[r²SCAN, of the electrons alone, at long wavelengths] calcite LuBO3 (R-3c): double refraction = 0.080, index of refraction = 1.806